First-principles data

nitrogen-doped HfO₂, monoclinic P21/c polymorph, 3.12% anion-site substitution, 1.56% of O sites vacant as compensation, Hf₃₂O₆₁N₂ supercell in its lowest-energy orientation, clamped to the 0% biaxially strained (001) plane of the polar phase
functional: r²SCAN+rVV10
remark: not checked against measurements
energy referenced to the polar Pca21 film: -45.6 meV per formula unit

orthorhombic Pca2₁ ZrO₂, in-plane lattice fixed to the polar phase's (011) plane at -2% biaxial strain, most stable orientation of this phase
functional: PBEsol
remark: not checked against measurements
energy referenced to the polar Pca21 film: 0.0 meV per formula unit

antipolar orthorhombic (Pbca) Hf0.5Zr0.5O2 with Er on 6.25% of the cation sites and compensating vacancies on 1.56% of the O sites, clamped to the polar phase's (111) plane at -2% biaxial strain, in its own lowest orientation, one quasi-random Hf15Zr15Er2O63 cell
functional: r²SCAN
remark: not checked against measurements
energy referenced to the polar Pca21 film: -10.6 meV per formula unit

antipolar orthorhombic (Pbca) Hf₀.₅Zr₀.₅O₂ doped with 3.12 cat.% Mg, charge-compensated by oxygen vacancies on 1.56% of the O sites, +3% biaxial strain relative to the polar phase's (001) plane, lowest-energy orientation for this phase, one Zr₁₆Hf₁₅MgO₆₃ SQS cell
functional: LDA
remark: not checked against measurements
energy referenced to the polar Pca21 film: -32.3 meV per formula unit